DFT results

compound  system  functional  remark  result
CHF3 adsorbed on bare β-Ga2O3(010)  coverage 0.73 per nm², intact  r2SCAN+rVV10  the surface is metastable, as it has a lower form  net Bader charge of the adsorbate 0.00 e; vacuum level shift upon adsorption -0.29 eV
Hf(OtBu)4 adsorbed on hydroxylated anatase TiO2(001), with 4.7 terminal OH per nm²  0.39 intact molecules per nm²  r2SCAN+rVV10  the real surface's reconstruction is left out; at best metastable, as a reacted form is lower in r2SCAN+rVV10  net Bader charge of the adsorbate 0.12 e; vacuum level shift upon adsorption -0.78 eV
atomic Mo adsorbed on Si-terminated hexagonal MoSi2(10-11)  -  rev-vdW-DF2  -  net Bader charge of the adsorbate 0.27 e; ΔΦ (after minus before adsorption) at one adsorbate per 1.07 nm² -0.30 eV; highest-frequency harmonic mode of the adsorbate 221 cm-1
Ti(OiPr)4 adsorbed on β-Si3N4(0001) with 6.0 NH2 and 6.0 NH per nm²  0.67 intact molecules per nm²  r2SCAN+rVV10  -  net Bader charge of the adsorbate -0.08 e; vacuum level shift upon adsorption 0.29 eV